Calculated properties

| Compound | Space group | System | Method | Remark | Result |
|---|---|---|---|---|---|
| zinc-blende BP | F-43m | Au at an interstitial site (Auᵢ) | HSE06 hybrid DFT | - | nearest-neighbour Au–B distance, charge state +1 2.00 Å; nearest-neighbour Au–B distance, charge state 0 2.02 Å; nearest-neighbour Au–B distance, charge state -1 1.95 Å |
| ZrO₂ (polar orthorhombic Pca2₁) doped with Be on 3.12% of the cation sublattice and charge-balanced by vacancies on 1.56% of O sites | - | (111) film, 0% biaxial strain, one Zr₃₁BeO₆₃ SQS | r2SCAN+rVV10 | not checked against measurements | theoretical bandgap (counting any defect levels) 4.0 eV |
| hydroxylated α-cristobalite SiO₂(101) (single silanols, 4.9 OH/nm²) | - | band of the rock of CH3 bonded to N (the 2nd highest in wavenumber of 3 such; 3 modes per cell) at the reacting site after the step O-H* + HfCp(NMe2)3 → O-Hf(NMe2)3* + CpH, 1.6 nm² supercell | rev-vdW-DF2 | such values missed their lab check in r2SCAN+rVV10; the product may have lower forms | ω_harm (intensity-weighted mean) 1124 cm-1 |
| zinc-assisted abstraction RuCl₄* + Zn* → RuCl₃* + ZnCl* on Ru(0001) precovered with 15.7 Zn per nm² | - | 1.02 nm² surface supercell | rev-vdW-DF2 | this method missed its lab check on clean surfaces' barriers; the path's real top is probably higher; the barrier may be too low, as DFT didn't follow the whole path; only an estimate, as no saddle converged | Ea relative to separately adsorbed reactants 0.31 eV |
| C diffusion along the Σ5(210)[001] symmetric tilt GB in bcc Mo | - | - | RPBE | the same calculation in r2SCAN missed its lab check | energy barrier for interstitial carbon migration parallel to [001] 1.42 eV; energy barrier for interstitial carbon migration parallel to [1-20] 1.72 eV |
| MoHCp2 adsorbed on Si-terminated Mo5Si3(110) | - | - | rev-vdW-DF2 | this method missed its lab check | E_form (ref. Mo(s), CH₄(g), H₂(g)) 9.91 eV |
| amorphous indium gallium zinc oxide with an atomic ratio of In:Ga:Zn = 3:2:1 | - | Ga atom (bonded to 5 O at 1.89 to 2.07 Å), undefected host, quenched structure no. 3 | LAK on r2SCAN geometries | such values missed their lab check; a learned potential made the glass | quadrupole interaction constant C_Q of the ⁷¹Ga nucleus 9.2 MHz |
| Si | - | complex of a substitutional Au atom and O at an interstitial site (Au_{Si}–Oᵢ), N↑ − N↓ equivalent to 0 μB at q = +1 and 1 μB at q = 0 | HISS | - | configuration coordinate displacement ΔQ for the +1/0 transition 1.51 amu^½ Å; maximum atomic displacement between charge states +1 and 0 0.09 Å |
| Ge | - | complex of a substitutional Bi atom and a substitutional P atom (BiGe–PGe), N↑ − N↓ equivalent to 0 μB at q = +2 and 1 μB at q = +1 | r2SCAN meta-GGA | one charge is never the lowest (negative U); the pair isn't bound at some charges; from an extrapolated curve; such values missed their lab check | ΔE_rel at q = +1, initial geometry q = +2 0.10 eV; Huang–Rhys factor in charge state +1, starting from the geometry of charge state +2 9.7 |
| solid Mo(C9H14N2)(CO)5 (C9H14N2 has SMILES C=CCN1[C-]=[N+](CC=C)CC1) | - | hypothetical molecular crystal isostructural with its tungsten counterpart, space group P21/c, 4 formula units per primitive cell | rev-vdW-DF2 | this method missed its lab check on differences between like compounds; this functional's sublimation energies depend on the pseudopotentials | E_sub (no ZPE or thermal corrections) 128.6 kJ/mol; ΔH_sub(298 K) 123.3 kJ/mol; energy cost of breaking up the lattice into free molecules without geometry relaxation 132.8 kJ/mol; molecular relaxation energy (gas-phase minimum minus isolated molecule at its crystal geometry) -4.2 kJ/mol |
| gaseous Ge(OH)(dmap) | - | name: (1-dimethylamino-2-propoxo)(hydroxo)germanium | binary-encounter-Bethe (BEB) theory on Hartree-Fock orbitals with an ωB97M-V threshold | this method missed its lab check | total electron ionization (EI) cross-section maximum 21.0 Å² |
| NbB₂ | P6/mmm | Na at an interstitial site (Naᵢ) | RPBE on r2SCAN geometries | not checked against measurements; it pushes an atom of B off its site | dissolution energy of Na, referenced to bulk Na 11.43 eV |
| amorphous In-Zn mixed oxide with a molar In-to-Zn ratio of 1:2 | - | O atom (neighbours Zn at 1.96 Å (which has 4 O), Zn at 2.01 Å (4 O), In at 2.12 Å (5 O), Zn at 2.28 Å (4 O)), quenched sample no. 6, free of defects, convolved with a 1 eV broadening function, energies calibrated on the observed peak of ZnO | LAK with a full core hole on r2SCAN geometries | such values missed their lab check; a learned potential made the glass | O K-edge onset energy (σ = 0.25 Mb) 531.88 eV; spectral centroid Ec of the oxygen K-edge absorption in the range 528 to 548 eV 538.08 eV; photon energy of the 1st of 2 absorption maxima at the oxygen K edge 534.3 eV; O K-edge absorption peak energy (2nd of 2 peaks) 536.1 eV |
| amorphous HfO₂ with a surface OH concentration of 6.7 per nm² | - | reaction O-AlMe2* + H2O → O-AlMe(OH)* + CH4 (co-reactant's ligand exchange; following O-H* + AlMe3 → O-AlMe2* + CH4; the grafted Al is bonded to one O and one OH of the surface), surface cell area 1.19 nm² | r2SCAN+rVV10 | this method missed its lab check on barriers; a higher saddle may lie on the way; one patch of a glass that a learned potential made; other bonds change too; the barrier may be largely the molecule's release from another site | reverse barrier height with respect to the products in their adsorbed state 1.22 eV |
| Rh | Fm-3m | Ru-O pair (Ru on Rh's site and interstitial O), supercell: 108 sites, separation: 1.91 Å, shared host neighbors: none, Rh neighbors of O: 3 | r2SCAN meta-GGA | - | nearest O–Rh separation 1.92 Å |
| aqueous-phase reaction SiF₃-Si(SiH₃)₂GeH₃ + HF₂⁻ (Si–Si cleavage, SiGe cluster model) | - | extra explicit waters: 3, etchant: 1 M, mechanism: associative | ωB97M-V/SMD//B3LYP-D4 | this method missed its lab check | gas-phase electronic component of the free-energy barrier at 25 °C 62.1 kJ/mol; contribution of implicit solvation to the free energy of activation at 25 °C -43.9 kJ/mol; ZPE contribution to ΔG‡ at 25 °C 3.0 kJ/mol; thermal enthalpy part of the Gibbs energy barrier at 25 °C -5.8 kJ/mol; entropic barrier −TΔS‡ at 25 °C 12.6 kJ/mol |
| perovskite (SrHfO₃)_8 cell with 1 O missing and Na occupying 2 of the Sr positions | - | lowest in energy of the configurations tested, no applied stress, space group Pm, referred to pseudocubic axes a ≤ b ≤ c | GGA-PBEsol | not checked against measurements | lattice constant a 4.042 Å; cell length b 4.059 Å; c 4.084 Å; V per formula unit 67.00 Å3; average inter-octahedral bond angle at the shared anions 156.5 degrees; largest departure of a unit-cell angle from 90° 0.5 degrees |
| amorphous In-Ga-Zn oxide (In:Ga:Zn = 10:1:1) | - | H atom (neighbours In at 1.76 Å (which has 4 O), In at 2.23 Å (5 O); nearest O at 2.58 and 2.93 Å) at an O vacancy holding one H (charge +1; as H on metal; the missing O was bonded to 2 In and 1 Ga; nearest metals In at 1.8 Å, In at 2.2 Å, Ga at 2.8 Å, In at 3.2 Å and In at 3.6 Å) | HSE06 on r2SCAN geometries | such values missed their lab check, which had only other elements; a learned potential made the glass | electric quadrupole coupling constant C_Q of the ²H nucleus 0.057 MHz; electric field gradient asymmetry parameter 0.20 |
| amorphous Al₂O₃ with a surface fluorine density of 7.2 nm⁻² | - | F atom (in a molecule with no bond to the surface; bonded to Cl; one of 2 alike) of intact adsorbed ClF3, surface coverage 0.90 nm⁻² | r2SCAN ΔSCF on r2SCAN+rVV10 geometries | not checked against measurements; one small patch, and a learned potential made the glass; the surface is metastable, as it has a lower form; partly dissociated, with a bond stretched by over 18%; a bond of the surface opens | initial-state F 1s core-level shift vs. F bonded to Cl in gas-phase ClF₃, averaged over 2 such atoms 1.80 eV |
| Al(CH3)2Cl adsorbed on Al/Ni-terminated NiAl(110) precovered with 2.4 dmap per nm² | - | 1.64 nm² cell, dmap: 1-dimethylamino-2-propoxide | rev-vdW-DF2 | the layer has a lower arrangement that the search missed | net charge of the adsorbed species by Bader analysis -0.28 e; ΔΦ_ads 0.47 eV; highest-frequency harmonic mode of the adsorbate 2992 cm-1 |
| zinc-blende GaP | F-43m | Ge on P's site, charge 0, spin 1/2, about C1 symmetry, nucleus: P with 4 Ga at 2.36 to 2.38 Å, 3.89 Å from the atom with the most spin | r2SCAN on HSE06 geometries | sensitive to the k-mesh; the isotropic part lacks core polarization | ³¹P isotropic hyperfine interaction a_iso 37.3 MHz; ³¹P anisotropic hyperfine coupling constant b (A∥ = a + 2b) 20.6 MHz |
| diamond(111):H at full coverage (one H per topmost C atom) | - | ordered monolayer of the alkene C6H12 (C-H* + R-CH=CH2 → C-CH2CH2R*, R = butyl) | optB88-vdW on rev-vdW-DF2 geometries | not checked against measurements; a small difference, which magnifies errors | reaction energy ΔEr per molecule inserted into the monolayer (from 3.65 to 4.56 molecules/nm², negative if downhill) -1.0 eV; reaction energy ΔEr per molecule inserted into the monolayer (from 4.56 to 5.21 molecules/nm², negative if downhill) -0.6 eV |
| ordered Hf₀.₅Zr₀.₅O₂ | Pc | complex of a substitutional La impurity at the Hf site and H at an interstitial site (La_{Hf}–Hᵢ), polar orthorhombic phase, Hf and Zr in alternate (001) planes, charge -2, C1 symmetry, local vibrational mode: the highest of 3 | PBEsol at r2SCAN's lattice | - | mode frequency (harmonic) 1413 cm-1 |
| V_O–H complex near the a-La₂O₃/a-SiO₂ interface | - | distance from interface 1 into the amorphous SiO₂: 6.0 Å | HSE06 hybrid DFT | one site in one model; includes a wider rearrangement of the stack; not checked against measurements | binding energy with respect to atomic H (positive = exothermic binding), q = +1 → +1 4.23 eV; binding energy with respect to atomic H (positive = exothermic binding), q = -1 → -1 4.34 eV; binding energy Eb referenced to an isolated H atom, positive for a bound state, for the Fermi level at the middle of the amorphous La₂O₃ band gap 1.80 eV; H binding energy with EF at the conduction band edge of a-La₂O₃ (free-atom reference, positive = bound) 2.78 eV |